Simulation summary

[MS1] ScAu5(010) surface (C2/m), 6.1 Å thin film: work function = 4.6 eV
[PBEsol] Ti2TaSn(110) surface (P4/mmm), 9.6 Å thin film: work function = 4.5 eV
[SG4] CaMg2Cu4(100) surface (I4/mmm), 13.1 Å thin film: work function = 3.9 eV
[r2SCAN+SOC] MgLaCuGa2(100) surface (I-4m2), 8.5 Å thin film: work function = 3.2 eV
[PBEsol] WCo2Ni, (100)-oriented film, approximately 9 Å in thickness, {110}-oriented in the parent tetragonal frame, iridium in place of the outermost cobalt: work function = 5.2 eV
[LDA] NbGeAs(100) surface (P4/nmm), 5.3 Å thin film: work function = 4.8 eV
[HISS] NiAgIn2(010) surface (Imm2), 10.8 Å thin film (remark: doubtful: the cell's symmetry or starting geometry may have kept it from a lower structure): work function = 4.2 eV
[HSE06] MoSi2-type Ti2Pd(101) surface, 5.9 Å thin film: work function = 3.5 eV
[r2SCAN+SOC] Sc4GaC2Sb (P-6m2), (11-20) surface, 6.6 Å film (remark: doubtful): work function = 2.9 eV
[r2SCAN] MnIr2Ni6(100) surface (P-1), 8.6 Å thin film (remark: not the ground state): work function = 4.8 eV
[rVV10] Ga2S2Te (R-3m), atomically thin sheet, 1-layer-thick film: work function = 5.4 eV
[mBEEF] MgSc2Ir, (110)-oriented film, slab thickness of about 9 Å, surface indexed in the ordered cell: work function = 3.7 eV